An As_Co^{0} center in Sc5Co2As (scandium cobalt arsenide) (Fmmm) (supercell size: 32 atoms) was studied in HSEsol, where its electronic density of states near the Fermi level (within about 0.4 eV) equals 0.622 states/eV per atom. Within PBEsol, the (101) surface of Sc5AuCu4 (P4/mmm) (12.7 Å film) is found to have a work function φ of 3.69 eV. Within LDA, Y5SnTe4 (yttrium tin telluride) (I4/m) is found to have an electronic density of states near the Fermi level (within about 0.4 eV) of 0.479 states/eV per atom. Within PET-MAD-S 1.6+D3(BJ) (machine-learned potential), calcium indium sulfide (CaIn2S4) (I422) is found to have a bulk modulus B of 39 GPa. Within rVV10, a nanosheet of Bi2Sb4S4Te5 (Cm) (layer number N = 1) is found to have an E_f of -0.18 eV/atom. Within HSE06, Sn2Ge2BSi7 (P1) (middle pair) is found to have a computed ε(lowest unoccupied) − ε(highest occupied) of 0.000 eV. Within PBEsol, Cs2AuMnBr6 (cesium gold manganese bromide) (I4/mmm) is found to have an E_f of -1.16 eV/atom. The (110) surface of RhAl4Ge (I41/amd) (8.4 Å film) was studied in r2SCAN, where its electronic density of states near the Fermi level (within about 0.2 eV) equals 0.284 states/eV per atom.